Simulation summary

harmonic transition-state theory on optB88-vdW//rev-vdW-DF2 predicts that the reaction C2H6* → C2H5* + H* on Ir(211) (remark: the same calculation in rev-vdW-DF2 missed its lab check on barriers) has a log10 of the forward rate constant in s⁻¹ (200 °C) of 10.2, a log10 of the forward rate constant in s⁻¹ (300 °C) of 10.5, a log10 of the forward rate constant in s⁻¹ (400 °C) of 10.8, a log10 of the backward rate constant in s⁻¹ (300 °C, per site at unit coverages) of 4.4 and a log10 of the reaction probability per collision from the gas (300 °C) of -0.8. harmonic transition-state theory on rev-vdW-DF2 gives Si2H6_ad → 2 SiH3_ad on Mo(111) (remark: this method missed its lab check on barriers; it probably has a faster way to split) a log10 of the forward rate constant in s⁻¹ (200 °C) of 12.5, a log10 of the forward rate constant in s⁻¹ (300 °C) of 12.5, a log10 of the forward rate constant in s⁻¹ (400 °C) of 12.5, a log10 of the backward rate constant in s⁻¹ (300 °C, per site at unit coverages) of -15.0 and a log10 of the reaction probability per collision from the gas (300 °C) of 0.0.